Formula, Symmetry, System, Method, Orientationally averaged κph at T = 300 K from the BTE with HSE06 force constants [W/(m K)], Smallest principal value of the HSE06 BTE lattice thermal conductivity tensor at 300 K [W/(m K)], max/min LTC anisotropy at 300 K (DFT-HSE06 + BTE), Mean frequency-normalised phonon linewidth at 300 K from HSE06 Boltzmann transport [%], "Fractional contribution of the wave-like channel to κph at T = 300 K (BTE, HSE06 force constants) [%]"
Na₂TaNbO₄, P3̄m1, temperature: 300, Boltzmann equation in the hybrid HSE06, 33.22, 3.18, 15.17, 0.90, 1.00